First-principles data

| compound | case | functional | remark | net charge on H by Bader partitioning [e] |
|---|---|---|---|---|
| one hydrogen atom at an oxygen vacancy site in amorphous InGaZnO4 with a low density of 5.24 g/cm³ | charge 0, with H bonded to Ga at 1.53 Å, Zn at 2.08 Å, and 2.12 Å from the nearest O | r2SCAN meta-GGA | a learned potential made the glass | -0.42 |